Calculated properties

- clean (111) surface of aluminum, Si atom (bonded to 3 Cl and Si) of intact adsorbed Si2Cl6, adsorbed at an areal density of 0.91/nm²: RPBE ΔSCF on r2SCAN+rVV10 geometries (remark: its lab check passed, but had no case like this; partly dissociated, with a bond stretched by over 18%; at best metastable, as a reacted form is lower) core-level Si 2p3/2 binding energy (from the Fermi level, calibrated to one measured line) 102.24 eV
- pristine Si<sub>0.5</sub>Ge<sub>0.5</sub>(100) with buckled dimers in a p(2×2) arrangement, surface Si atom (bonded to Si and 2 Ge, and to As of the adsorbate; 0.4 Å below the adsorbate-free surface's top heavy atom) beside reacted AsH3 (split into AsH2 (on Si) and H (on Si)), adsorbed at an areal density of 0.82/nm²: PBEsol ΔSCF on r2SCAN+rVV10 geometries (remark: its lab check passed, but had no case like this; one random arrangement of the alloy; other products may be lower) core-level Si 2p3/2 binding energy (from the vacuum level of the adsorbate-free surface, calibrated to one measured line) 104.20 eV, core-level Si 2p3/2 binding-energy shift (relative to the substrate's own line) -0.09 eV
- p(2×2)-O/Ir(111) (0.25 ML, fcc hollow), Si atom (bonded to 2 H and 2 N) of intact adsorbed SiH2(NMe2)2, adsorbed at an areal density of 0.98/nm²: RPBE ΔSCF on r2SCAN+rVV10 geometries (remark: its lab check passed, but had no case like this; at best metastable, as a reacted form is lower) core-level Si 2p3/2 binding energy (from the Fermi level, calibrated to one measured line) 100.91 eV
- clean (110) surface of tantalum, Si atom (in SiH; bonded to H, and to 4 Ta of the surface) of reacted SiH2I2 (split into SiH (on Ta), H (on Ta) and 2 × I (on Ta)), adsorbed at an areal density of 0.81/nm²: r2SCAN ΔSCF on r2SCAN+rVV10 geometries (remark: its lab check passed, but had no case like this; other products may be lower) core-level Si 2p3/2 binding energy (from the Fermi level, calibrated to one measured line) 98.23 eV
- Si(111), with one H on each top Si atom, surface Si atom (bonded to 3 Si, and to Si of the adsorbate; level with the adsorbate-free surface's top heavy atom) beside reacted SiH2 (turned into SiH3 (with H from the slab, on Si)), coverage 0.87 per nm²: HSE06 ΔSCF on r2SCAN+rVV10 geometries (remark: its lab check passed, but had no case like this; other products may be lower) core-level Si 2p3/2 binding energy (from the vacuum level of the adsorbate-free surface, calibrated to one measured line) 104.07 eV, core-level Si 2p3/2 binding-energy shift (relative to the substrate's own line) 0.01 eV
- surface-hydroxylated m-ZrO<sub>2</sub>(-111) (4.5 OH_br/nm²), Si atom (bonded to 4 H, and to 2 O of the surface) of intact adsorbed SiH4, adsorbed at an areal density of 0.75/nm²: r2SCAN ΔSCF on r2SCAN+rVV10 geometries (remark: its lab check passed, but had no case like this; a bond of the surface opens) core-level Si 2p3/2 binding energy (from the vacuum level of the adsorbate-free surface, calibrated to one measured line) 105.22 eV
- clean C54-TiSi<sub>2</sub>(001), surface Si atom (bonded to 2 Si and 4 Ti, and to S of the adsorbate; 0.1 Å below the adsorbate-free surface's top heavy atom) beside adsorbed atomic S, adsorbed at an areal density of 0.64/nm²: PBEsol ΔSCF on r2SCAN+rVV10 geometries (remark: its lab check passed, but had no case like this; the thin slab distorts; the surface is metastable, as it has a lower form) core-level Si 2p3/2 binding energy (from the Fermi level, calibrated to one measured line) 99.78 eV, core-level Si 2p3/2 binding-energy shift (relative to the substrate's own line) 0.62 eV
- clean TiN(100) slab, Si atom (in C4H12NSi; bonded to 2 H and N, and to N of the surface) of the adsorbed product of the step SiH2(NHtBu)2 → SiH2(NHtBu)* + NHtBu*, adsorbed at an areal density of 0.86/nm²: r2SCAN ΔSCF on r2SCAN+rVV10 geometries (remark: its lab check passed, but had no case like this; the program warned about the relaxation's electronic state; the product may have lower forms; the hole is probably overscreened in this small cell) core-level Si 2p3/2 binding energy (from the Fermi level, calibrated to one measured line) 102.11 eV
- clean (0001) surface of β-Si<sub>3</sub>N<sub>4</sub>, surface Si atom (bonded to H and 3 N; 0.2 Å below the adsorbate-free surface's top heavy atom) beside reacted SiH2(NHtBu)2 (split into C8H19N2Si (on N and Si), H (on Si) and 2 × H (on N)), adsorbed at an areal density of 0.67/nm²: HSE06 ΔSCF on r2SCAN+rVV10 geometries (remark: its lab check passed, but had no case like this; the surface is metastable, as it has a lower form; other products may be lower) core-level Si 2p3/2 binding energy (from the vacuum level of the adsorbate-free surface, calibrated to one measured line) 106.82 eV, core-level Si 2p3/2 binding-energy shift (relative to the substrate's own line) 0.01 eV
- bare GaN(10-10), Si atom (in H7NSi3; bonded to 3 H and N) of reacted trisilylamine (split into H7NSi3 (on N) and 2 × H (on Ga)), coverage 1.01 per nm²: r2SCAN ΔSCF on r2SCAN+rVV10 geometries (remark: its lab check passed, but had no case like this; other products may be lower) core-level Si 2p3/2 binding energy (from the vacuum level of the adsorbate-free surface, calibrated to one measured line) 106.56 eV
- clean (0001) surface of titanium, Si atom (in C3H7Si; bonded to 3 C, and to 4 Ti of the surface) of reacted SiMe3Cl (split into C3H7Si (on Ti), 2 × H (on Ti) and Cl (on Ti)), adsorbed at an areal density of 0.84/nm²: PBEsol ΔSCF on r2SCAN+rVV10 geometries (remark: its lab check passed, but had no case like this; other products may be lower) core-level Si 2p3/2 binding energy (from the Fermi level, calibrated to one measured line) 100.09 eV
- fluorinated ZnO(10-10) surface of wurtzite, 11.9 F per nm², Si atom (in ClH2Si; bonded to 2 H and Cl, and to F of the surface) of reacted SiH2Cl2 (split into ClFH2Si (with F from the slab, with no bond to the surface) and Cl (on Zn)), adsorbed at an areal density of 0.75/nm²: r2SCAN ΔSCF on r2SCAN+rVV10 geometries (remark: its lab check passed, but had no case like this; the surface is metastable, as it has a lower form; other products may be lower) core-level Si 2p3/2 binding energy (from the vacuum level of the adsorbate-free surface, calibrated to one measured line) 108.91 eV